According to r²SCAN, non-defect Si-O bond near the interface of a-InGaZnO₄ covered by a-SiO₂ (0.1 Å into the amorphous InGaZnO4 from interface 2, total charge 0, reaction: Si-O + HF → Si-F + H-O) (remark: one path at one site in one model; may include a change elsewhere in the stack; not checked against measurements) has an energy of the initial state relative to the neutral site alone and HF in the gas of -0.09 eV, an energy of the transition state relative to the neutral site alone and HF in the gas of 1.36 eV and an energy of the final state relative to the neutral site alone and HF in the gas of 0.16 eV.